First-principles data

Y₃Mg₃RhPd₂ in P6̄2m, No. 189 by r2SCAN meta-GGA -> Y-4d N(E_F) per eV per Y atom 0.93, Rh-4d N(E_F) per eV per Rh atom 0.30, Pd-4d N(E_F) per eV per Pd atom 0.10
MgFeSnO4 in Imma by r²SCAN+U shifted to the HSE06 gap -> refractive index extrapolated to infinite wavelength 1.91, high-frequency relative permittivity 3.63, n(589 nm) 1.96, Δn(λ → ∞) 0.023, birefringence at a wavelength of 589 nm 0.028, direct absorption onset at α = 1 μm⁻¹ 3.02 eV
NaAgBiCl₆ in C2/c, No. 15 by r²SCAN+rVV10 -> principal component of the electric field gradient at the sodium site 0.45 ×10²¹ V/m², Na quadrupolar asymmetry parameter η_Q 0.96, absolute value of the nuclear quadrupole coupling constant of sodium 1.13 MHz, Na NQR frequency ν_NQR (highest line) 0.647 MHz, principal component of the electric field gradient at the silver site 12.5 ×10²¹ V/m², Ag quadrupolar asymmetry parameter η_Q 0.03
Ca₂Rh₃Al in R3̄m, No. 166 by r2SCAN meta-GGA -> closest Rh–Al contact distance 2.56 angstrom, closest Ca–Rh contact distance 2.94 angstrom
GdRuC2 in Cmcm by r2SCAN meta-GGA -> principal component of the electric field gradient at the gadolinium site -14.5 ×10²¹ V/m², Gd quadrupolar asymmetry parameter η_Q 0.89, absolute value of the nuclear quadrupole coupling constant of gadolinium 447 MHz, Gd NQR frequency ν_NQR (highest line) 251 MHz, principal component of the electric field gradient at the ruthenium site 8.62 ×10²¹ V/m², Ru quadrupolar asymmetry parameter η_Q 0.82
Fe₆CoGe in P4/mmm, No. 123 by r2SCAN meta-GGA -> mean Bader atomic volume of iron 11.4 Å^3, mean Bader atomic volume of cobalt 11.8 Å^3, mean Bader atomic volume of germanium 15.0 Å^3
Na₂LiNpS₄ in P2/m, No. 10 by r2SCAN meta-GGA -> magnitude of the Np spin magnetic moment with spin-orbit coupling 2.17 μB, magnitude of the S spin magnetic moment with spin-orbit coupling 0.09 μB
La₂Rh₅Zn₁₂ in R3̄m, No. 166 by r2SCAN meta-GGA -> principal component of the electric field gradient at the lanthanum site 0.24 ×10²¹ V/m², La quadrupolar asymmetry parameter η_Q 0.00, absolute value of the nuclear quadrupole coupling constant of lanthanum 1.19 MHz, La NQR frequency ν_NQR (highest line) 0.255 MHz